Simulation summary

* Mo(111) with adsorbed Al(CH3): rev-vdW-DF2 shortest Al-Mo distance (adsorbate Al, surface Mo) 2.62 Å, shortest C-Mo distance (adsorbate C, surface Mo) 2.28 Å, d(Al–C) in the adsorbate 2.21 Å, d(C–H) in the adsorbate 1.11 Å